Simulation summary

Ba₃GdFe₂O₉ [P3m1]
functional: r2SCAN+U
absolute difference between majority- and minority-spin VBM energies: 0.71 eV
CBM offset between the two spin channels: 0.20 eV

PrMg₂ [Fd3̄m]
functional: r²SCAN
ε′(633 nm): -5.3
imaginary permittivity ε″ at 633 nm: 12

Sc₃NbPd₁₂ [P4/mmm]
functional: r²SCAN
perceptual lightness L*: 80
CIELAB a*: 1
b*: -5
colour coordinate C* (CIELAB): 5

Mg3Ti9O20 [P1]
functional: r2SCAN+U
Bader partial charge averaged over Mg sites: 1.77 e
Bader partial charge averaged over Ti sites: 2.31 e
Bader partial charge averaged over O sites: -1.31 e